Compound, Space group, Case, Functional, Remark, Highest phonon wavenumber at q = 0 (without LO–TO splitting) [cm-1], experimental value
MgTe, F-43m, "+2% uniaxial strain along [001], other dimensions held", PBEsol+D3(BJ)-ATM, without LO-TO splitting, 245, "unstrained MgTe (phase not stated): zone-centre TO phonon 235 cm⁻¹ (300 K, Raman spectroscopy)"